Simulation summary

compound	symmetry	case	theory	remark	result
Sn2Mn	I4/mcm	Ca on the Mn site (CaMn), 25% Ca substitution	GGA-PBEsol	-	density of states within about 0.4 eV of the Fermi energy 0.607 states/eV per atom; spin polarisation in the vicinity of the Fermi level -20.80 %; net spin magnetisation per cell 6.194 Bohr magnetons; largest local magnetic moment (spin contribution) 3.452 Bohr magnetons
KGeH3	P2_1/m	-	r2SCAN+D3(BJ)	-	electron effective mass 0.61 mₑ
TaY3O7	Cmcm	Hf on the Y site (HfY) (8-fold site), 1 out of 12	GGA-PBEsol	-	calculated largest eigenvalue gap in the neighborhood of the Fermi level 2.739 eV; calculated electronic gap between occupied and empty levels 0.249 eV
Pd3Se2	Cmcm	(100) face, 3.6 Å slab	r²SCAN	-	γ_surf 0.28 J m-2
In2CuAgSe4	I-42m	-	PET-OMAD-S (machine-learned potential)	without LO-TO splitting	highest-frequency Γ mode without LO–TO splitting 207 cm-1
MgZn5STe4Se	Pm	-	r²SCAN	-	mh* (harmonic average over directions) 0.283 mₑ; formation energy referenced to the Pm phases of MgZn5SSe5 and MgZn5STe5 17.16 meV/atom
Y3Si4	Cmcm	Ga on the Si site (GaSi) (next to 3 Si and 6 Y), 12.5% Ga substitution	TASK	-	density of states within about 0.4 eV of the Fermi energy 0.365 states/eV per atom
GaAlBaO4	P6_3	-	HSE	-	mass density 4.579 g cm⁻³; average nearest-neighbour interatomic distance 1.919 angstrom; cell length a 5.266 angstrom; c 9.000 angstrom; mean bond length at the Al site for 4-fold coordination 1.749 angstrom; mean bond length at the Ga site for 4-fold coordination 1.829 angstrom
Sn5Sr3	Cmcm	In on the Sn site (InSn) (11-fold site), 1 out of 20	optB88-vdW	doubtful: it includes the strain energy of another functional's geometry	ΔE_sub 0.19 eV
Hf5NbN6	R32	neutral Nb-on-Hf antisite (site 2 of 2), 48-atom cell, from the pure elements	MS-B86bl	doubtful: it includes the strain energy of another functional's geometry	defect formation energy 1.42 eV
Nb3Ta4	R-3m	-	r2SCAN+SOC	-	density of states within about 0.2 eV of the Fermi energy 1.312 states/eV per atom
Ni7Ge	Fm-3m	-	GGA-PBEsol	-	density of states within about 0.4 eV of the Fermi energy 1.301 states/eV per atom; spin polarisation in the vicinity of the Fermi level -35.73 %; largest local magnetic moment (spin contribution) 0.512 Bohr magnetons
Ir4AgCu	Amm2	-	vdW-DF-cx	-	density of states within about 0.4 eV of the Fermi energy 1.205 states/eV per atom
HgCs2F4	I4/mmm	-	r2SCAN-L	-	calculated band-gap energy 2.33 eV
Ag2HgSiSSe3	Cm	Te substituting for S, 1 in 4	SCAN+rVV10	-	calculated electronic gap between occupied and empty levels 0.113 eV
Al3NiTa2	R-3m	Si on the Al site (SiAl), 1 out of 12	HSE	-	density of states within about 0.4 eV of the Fermi energy 0.339 states/eV per atom
Mo8WTa2	C2/m	(100) face, 15.5 Å slab	GGA-PBEsol	-	work function 4.10 eV
Mg2Mo3O8	P63mc	In substituting for Mg (6-fold site), 1 in 4	LDA	doubtful: it includes the strain energy of another functional's geometry	ΔE_sub 2.80 eV
Mn2Sr2OSe2F2	I4/mmm	Bi on the Se site (BiSe), 1 out of 8	HSE	-	calculated largest eigenvalue gap in the neighborhood of the Fermi level 1.950 eV; calculated electronic gap between occupied and empty levels 0.000 eV
Sn2NiCu2Au	C2/m	(100) face, 6.5 Å slab	GGA-PBEsol	doubtful	density of states within about 0.2 eV of the Fermi energy 0.602 states/eV per atom
Ba4SbTe2Br	I4/mmm	(100) face, 6.9 Å slab	SCAN	doubtful: it includes the strain energy of another functional's geometry	γ_surf 0.30 J m-2
Al3Mo2V2	R-3m	-	r2SCAN-L	-	enthalpy of formation -0.23 eV/atom
HgCdSSe	P3m1	P on the S site (PS) (next to 4 Cd), 1 out of 9	r2SCAN+rVV10	-	ΔE_sub 2.58 eV
Mo4NbTaP6	P-6m2	neutral antisite Mo on the Ta sublattice (MoTa), supercell size: 48 atoms, reference: pure elements	SOGGA	doubtful: it includes the strain energy of another functional's geometry	defect formation energy 0.50 eV
Al2MnMo3C2	P3m1	(11-20) face, 5.9 Å slab	HSE	doubtful: it includes the strain energy of another functional's geometry	γ_surf 2.46 J m-2
InGaAlP3	Pmm2	-	r²SCAN	-	volume 22.0 Å3/atom
δ-WN	P-6m2	Sr substituting for W, 1 in 18	r2SCAN+SOC	-	density of states within about 0.4 eV of the Fermi energy 0.362 states/eV per atom
SnAuU	P6_3/mmc	-	r²SCAN	-	volume 22.1 Å3/atom
Sc3Co2Zn	P4/mmm	-	GGA-PBEsol	-	lowest zone-center optical phonon frequency (negative if imaginary) 92.99 cm-1
KGdPdO3	C2/m	(100) surface, 6.3 Å film	HSEsol	-	E_vac − E_CBM 1.92 eV
W2SeTe3	P2/m	sheet, 1 layer	rev-vdW-DF2	doubtful	E_vac − E_CBM 3.78 eV
CuCsF3	P4/mbm	(101) face, 8.4 Å slab	GGA-PBEsol	doubtful	work function 5.36 eV